First-principles data

Task: estimate the DFT-r2SCAN result for Ir3Y5 [P4/ncc, tetragonal].
Answer: mean phonon frequency (Y) 132 cm-1 and mean phonon frequency (Ir) 85 cm-1

Task: estimate the HSE06 + spin-orbit coupling result for Ag3LiO2 [Ibam, orthorhombic].
Answer: undoped Seebeck coefficient (a, 900 K) -442 μV/K, undoped Seebeck coefficient (b, 900 K) -719 μV/K and undoped Seebeck coefficient (c, 900 K) 262 μV/K

Q: What does r2SCAN+U and HSE06 give for BaMnO4B [Pnma, orthorhombic]?
A: The highest polar longitudinal frequency is 1335 cm-1.

Q: What does DFT-r2SCAN give for inverse spinel nickel indium sulfide [Imma, orthorhombic]?
A: The vibrational free energy (50 K) is 37 meV/atom, the vibrational free energy (100 K) is 33 meV/atom, the vibrational free energy (200 K) is 17 meV/atom, the vibrational free energy (298 K) is -10 meV/atom, the vibrational free energy (600 K) is -133 meV/atom and the vibrational free energy (1000 K) is -356 meV/atom.

Task: estimate the DFT-r2SCAN result for RuBaTeO6 [P312, trigonal].
Answer: rms displacement at 298 K (Ba, c) 0.079 Å, rms displacement at 298 K (Ba, perpendicular to c) 0.104 Å, rms displacement at 298 K (Ru, c) 0.080 Å, rms displacement at 298 K (Ru, perpendicular to c) 0.066 Å, rms displacement at 298 K (Te, c) 0.081 Å and rms displacement at 298 K (Te, perpendicular to c) 0.065 Å

Task: estimate the DFT-r2SCAN result for ordered Cu3Ta0.5Nb0.5S4 [P-4m2, tetragonal].
Answer: elastic constant (C11) 76.9 GPa, elastic constant (C12) 36.7 GPa, elastic constant (C13) 14.8 GPa, elastic constant (C33) 99.0 GPa, elastic constant (C44) 20.1 GPa and elastic constant (C66) 42.1 GPa

Q: What does r2SCAN+rVV10 give for BaP3 [P21/c, monoclinic]?
A: The energy above hull is 12 meV/atom, the cohesive energy is 4.05 eV/atom and the density is 3.83 g/cm³.

Q: What does r2SCAN + spin-orbit coupling give for electron transport in PdY2BaO5 [P4/mbm, tetragonal]?
A: The Seebeck coefficient at 600 K (doping 1e+18 per cm³) is -805 μV/K, the Seebeck coefficient at 600 K (doping 1e+19 per cm³) is -606 μV/K, the Seebeck coefficient at 600 K (doping 1e+20 per cm³) is -408 μV/K and the Seebeck coefficient at 600 K (doping 1e+21 per cm³) is -208 μV/K.